First-principles data

AM05 predicts that orthorhombic Ba2SnOS3 (space group Immm, No. 71) has an arithmetic mean of the Voigt and Reuss shear moduli of 24.87 GPa, a modulus of elasticity (Hill average) of 65.85 GPa, a VRH Poisson's ratio of 0.324, a polycrystalline longitudinal elastic wave velocity vl of 4.393 km/s and a transverse sound velocity vt of the polycrystalline aggregate of 2.242 km/s.
PET-OMat-S (machine-learned potential) gives Rh2CoAgAl4 (space group R-3m) an arithmetic mean of the Voigt and Reuss shear moduli of 37.39 GPa, a modulus of elasticity (Hill average) of 103.8 GPa, an elastic constant C11 of 251.9 GPa, an elastic constant C12 of 125.8 GPa, an elastic constant C13 of 97.66 GPa and an elastic constant C33 of 243.9 GPa.
MACE-MPA-0 (machine-learned potential) predicts that trigonal RuNi6Ag3 (space group P3m1, No. 156) has an arithmetic mean of the Voigt and Reuss shear moduli of 53.79 GPa, a modulus of elasticity (Hill average) of 144.2 GPa, an elastic constant C11 of 260.5 GPa, an elastic constant C12 of 132.7 GPa, an elastic constant C13 of 84.73 GPa and an elastic constant C33 of 238.0 GPa.
LDA gives rhombohedral Sc2FeCo3 (space group R-3m, No. 166) (remark: doubtful) an arithmetic mean of the Voigt and Reuss shear moduli of 73.92 GPa, a modulus of elasticity (Hill average) of 195.7 GPa, an elastic constant C11 of 290.7 GPa, an elastic constant C12 of 114.0 GPa, an elastic constant C13 of 134.0 GPa and an elastic constant C33 of 323.2 GPa.
PET-OMat-S (machine-learned potential) predicts that tetragonal WRu2Zn (space group P4/mmm, No. 123) has an arithmetic mean of the Voigt and Reuss shear moduli of 89.30 GPa, a modulus of elasticity (Hill average) of 235.8 GPa, an elastic constant C11 of 300.1 GPa, an elastic constant C12 of 202.5 GPa, an elastic constant C13 of 164.9 GPa and an elastic constant C33 of 304.8 GPa.
SevenNet-0 (machine-learned potential) predicts that Cu8Sn3 (space group C2/m) has an arithmetic mean of the Voigt and Reuss shear moduli of 16.32 GPa, a modulus of elasticity (Hill average) of 46.65 GPa, a VRH Poisson's ratio of 0.429, a polycrystalline longitudinal elastic wave velocity vl of 3.870 km/s, a transverse sound velocity vt of the polycrystalline aggregate of 1.362 km/s and a ΘD (elastic) of 187.6 K.
MACE-MPA-0 (machine-learned potential) predicts that tetragonal Zr2CrAg (space group P4/mmm, No. 123) (remark: doubtful: it relaxed to a cell whose proportions differ from the given one's by over 8%) has an arithmetic mean of the Voigt and Reuss shear moduli of 33.48 GPa, a modulus of elasticity (Hill average) of 89.47 GPa, an elastic constant C11 of 156.2 GPa, an elastic constant C12 of 46.41 GPa, an elastic constant C13 of 72.25 GPa and an elastic constant C33 of 125.0 GPa.
MACE-MPA-0+D3(BJ) (machine-learned potential) predicts that wurtz-stannite Ag2HgGeS4 (space group Pmn21, No. 31) has an arithmetic mean of the Voigt and Reuss shear moduli of 11.93 GPa, a modulus of elasticity (Hill average) of 33.48 GPa, a VRH Poisson's ratio of 0.403, a polycrystalline longitudinal elastic wave velocity vl of 3.621 km/s, a transverse sound velocity vt of the polycrystalline aggregate of 1.460 km/s and a ΘD (elastic) of 173.4 K.
PET-MAD-S 1.6 (machine-learned potential) gives monoclinic Zn6S3SeTe2 (space group Cm, No. 8) an arithmetic mean of the Voigt and Reuss shear moduli of 29.26 GPa, a modulus of elasticity (Hill average) of 75.71 GPa, a VRH Poisson's ratio of 0.294, a polycrystalline longitudinal elastic wave velocity vl of 4.497 km/s, a transverse sound velocity vt of the polycrystalline aggregate of 2.430 km/s and a ΘD (elastic) of 284.1 K.
PET-OMAD-S (machine-learned potential) gives MgCd5S3Te3 (space group P3m1) (on the lattice of MgHg5S3Te3) an arithmetic mean of the Voigt and Reuss shear moduli of 13.09 GPa, a modulus of elasticity (Hill average) of 35.64 GPa, an elastic constant C11 of 61.96 GPa, an elastic constant C12 of 35.04 GPa, an elastic constant C13 of 29.39 GPa and an elastic constant C33 of 76.00 GPa.
PBEsol gives LaAuCu4 (space group F-43m) an arithmetic mean of the Voigt and Reuss shear moduli of 37.16 GPa, a modulus of elasticity (Hill average) of 101.3 GPa, an elastic constant C11 of 172.9 GPa, an elastic constant C12 of 98.18 GPa, an elastic constant C44 of 37.04 GPa and a VRH Poisson's ratio of 0.363.
PBEsol predicts that cubic perovskite barium ruthenate (P = 12 GPa) (remark: doubtful) has an arithmetic mean of the Voigt and Reuss shear moduli of 103.7 GPa, a modulus of elasticity (Hill average) of 271.7 GPa, an elastic constant C11 of 382.0 GPa, an elastic constant C12 of 166.1 GPa, an elastic constant C44 of 101.0 GPa and a VRH Poisson's ratio of 0.310.
PET-OMAD-S (machine-learned potential) gives cubic zirconium monotelluride (space group Fm-3m, No. 225) an arithmetic mean of the Voigt and Reuss shear moduli of 20.40 GPa, a modulus of elasticity (Hill average) of 57.19 GPa, a structural energy difference relative to the P-6m2 form of 445.0 meV per atom and a VRH Poisson's ratio of 0.401.
r2SCAN predicts that monoclinic PbPtO4 (space group P2/m, No. 10) has an arithmetic mean of the Voigt and Reuss shear moduli of 67.71 GPa, a modulus of elasticity (Hill average) of 177.6 GPa, a VRH Poisson's ratio of 0.311, a polycrystalline longitudinal elastic wave velocity vl of 4.877 km/s and a transverse sound velocity vt of the polycrystalline aggregate of 2.553 km/s.
PET-OMat-S (machine-learned potential) gives rhombohedral Ag3TeSe3Br (space group R3m, No. 160) an arithmetic mean of the Voigt and Reuss shear moduli of 10.64 GPa, a modulus of elasticity (Hill average) of 28.51 GPa, an elastic constant C11 of 49.73 GPa, an elastic constant C12 of 25.10 GPa, an elastic constant C13 of 17.95 GPa and an elastic constant C33 of 46.78 GPa.
SevenNet-0 (machine-learned potential) predicts that MgSc3O (space group Cmmm) has an arithmetic mean of the Voigt and Reuss shear moduli of 30.45 GPa, a modulus of elasticity (Hill average) of 80.58 GPa, a structural energy difference relative to the Pm-3m form of 65.81 meV per atom, a VRH Poisson's ratio of 0.323, a polycrystalline longitudinal elastic wave velocity vl of 5.925 km/s and a transverse sound velocity vt of the polycrystalline aggregate of 3.028 km/s.
HSE06 predicts that MoMnGaC (space group P-3m1) (remark: doubtful) has an arithmetic mean of the Voigt and Reuss shear moduli of 105.7 GPa, a modulus of elasticity (Hill average) of 251.8 GPa, an elastic constant C11 of 262.1 GPa, an elastic constant C12 of 43.94 GPa, an elastic constant C13 of 84.89 GPa and an elastic constant C33 of 278.2 GPa.
r2SCAN+D3(BJ) predicts that orthorhombic lutetium oxybromide (space group Pmmn, No. 59) has an arithmetic mean of the Voigt and Reuss shear moduli of 21.07 GPa, a modulus of elasticity (Hill average) of 52.35 GPa and a VRH Poisson's ratio of 0.242.
rigid-ion Morse (force field) predicts that orthorhombic BaSrZr2O6 (space group Pmm2, No. 25) (remark: doubtful) has an arithmetic mean of the Voigt and Reuss shear moduli of 101.7 GPa, a modulus of elasticity (Hill average) of 257.0 GPa, a VRH Poisson's ratio of 0.263, a polycrystalline longitudinal elastic wave velocity vl of 7.429 km/s, a transverse sound velocity vt of the polycrystalline aggregate of 4.212 km/s and a ΘD (elastic) of 570.8 K.
PET-OMat-S (machine-learned potential) predicts that tetragonal TaMn2In (space group P4/mmm, No. 123) has an arithmetic mean of the Voigt and Reuss shear moduli of 50.84 GPa, a modulus of elasticity (Hill average) of 127.3 GPa, an elastic constant C11 of 122.7 GPa, an elastic constant C12 of 69.31 GPa, an elastic constant C13 of 63.26 GPa and an elastic constant C33 of 132.5 GPa.
SevenNet-l3i5 (machine-learned potential) gives hexagonal MoPd5 (space group P-62m, No. 189) an arithmetic mean of the Voigt and Reuss shear moduli of 45.08 GPa, a modulus of elasticity (Hill average) of 124.5 GPa, an elastic constant C11 of 235.3 GPa, an elastic constant C12 of 152.1 GPa, an elastic constant C13 of 132.0 GPa and an elastic constant C33 of 266.9 GPa.
MACE-MPA-0 (machine-learned potential) gives LaSnO2Br (space group Cm) an arithmetic mean of the Voigt and Reuss shear moduli of 23.65 GPa, a modulus of elasticity (Hill average) of 60.44 GPa, a highest Γ-point phonon frequency of the simulation cell of 481.7 cm⁻¹, an energy relative to the I4mm ordering of 41.05 meV per atom, a VRH Poisson's ratio of 0.278 and a polycrystalline longitudinal elastic wave velocity vl of 3.637 km/s.
PET-MAD-S 1.6+D3(BJ) (machine-learned potential) gives TiSe5 (space group Cmcm) an arithmetic mean of the Voigt and Reuss shear moduli of 13.75 GPa, a modulus of elasticity (Hill average) of 35.38 GPa and a VRH Poisson's ratio of 0.286.
PBEsol predicts that rhombohedral Sr2AgO2Cl (space group R-3m, No. 166) has an arithmetic mean of the Voigt and Reuss shear moduli of 18.46 GPa, a modulus of elasticity (Hill average) of 49.81 GPa, an elastic constant C11 of 85.34 GPa, an elastic constant C12 of 45.30 GPa and an elastic constant C13 of 36.87 GPa.
PET-OMat-S (machine-learned potential) predicts that tetragonal ZrCrW (space group P-4m2, No. 115) has an arithmetic mean of the Voigt and Reuss shear moduli of 71.05 GPa, a modulus of elasticity (Hill average) of 188.4 GPa, an elastic constant C11 of 289.2 GPa, an elastic constant C12 of 118.2 GPa, an elastic constant C13 of 138.9 GPa and an elastic constant C33 of 253.5 GPa.
SevenNet-l3i5 (machine-learned potential) gives tetragonal MnGaAl (space group P42/mmc, No. 131) an arithmetic mean of the Voigt and Reuss shear moduli of 53.37 GPa, a modulus of elasticity (Hill average) of 136.3 GPa, an elastic constant C11 of 208.9 GPa, an elastic constant C12 of 24.12 GPa, an elastic constant C13 of 62.15 GPa and an elastic constant C33 of 202.4 GPa.
SevenNet-l3i5 (machine-learned potential) gives tetragonal V2PdSi2 (space group P4/mbm, No. 127) an arithmetic mean of the Voigt and Reuss shear moduli of 70.74 GPa, a modulus of elasticity (Hill average) of 188.2 GPa, an elastic constant C11 of 306.3 GPa, an elastic constant C12 of 162.0 GPa, an elastic constant C13 of 161.3 GPa and an elastic constant C33 of 177.6 GPa.
PET-MAD-S 1.6 (machine-learned potential) gives tetragonal NaAgCrO4 (space group I-4, No. 82) an arithmetic mean of the Voigt and Reuss shear moduli of 5.70 GPa, a modulus of elasticity (Hill average) of 16.27 GPa, an elastic constant C11 of 53.77 GPa, an elastic constant C12 of 31.80 GPa, an elastic constant C13 of 34.48 GPa and an elastic constant C33 of 35.96 GPa.
PBEsol predicts that tetragonal Li2BaSiSe4 (space group I-42m, No. 121) has an arithmetic mean of the Voigt and Reuss shear moduli of 19.30 GPa, a modulus of elasticity (Hill average) of 49.47 GPa, an elastic constant C11 of 68.28 GPa, an elastic constant C12 of 30.39 GPa and an elastic constant C13 of 24.87 GPa.
PBEsol gives hexagonal HgZnSSe (space group P63mc, No. 186) an arithmetic mean of the Voigt and Reuss shear moduli of 20.65 GPa, a modulus of elasticity (Hill average) of 55.75 GPa, an elastic constant C11 of 88.29 GPa, an elastic constant C12 of 49.38 GPa and an elastic constant C13 of 42.32 GPa.
SOGGA gives monoclinic Cs4MgCdSn2 (space group C2/m, No. 12) an arithmetic mean of the Voigt and Reuss shear moduli of 5.61 GPa, a modulus of elasticity (Hill average) of 14.58 GPa, a VRH Poisson's ratio of 0.300, a polycrystalline longitudinal elastic wave velocity vl of 2.143 km/s and a transverse sound velocity vt of the polycrystalline aggregate of 1.145 km/s.
MACE-MPA-0 (machine-learned potential) gives FeCo4Si (space group C2/m) an arithmetic mean of the Voigt and Reuss shear moduli of 78.38 GPa, a modulus of elasticity (Hill average) of 208.6 GPa, a VRH Poisson's ratio of 0.331, a polycrystalline longitudinal elastic wave velocity vl of 6.201 km/s, a transverse sound velocity vt of the polycrystalline aggregate of 3.120 km/s and a ΘD (elastic) of 468.5 K.